Q: What does r²SCAN give for InHf3N5 (indium hafnium nitride) in Cm?
A: The formation energy per atom is -1.41 eV atom⁻¹.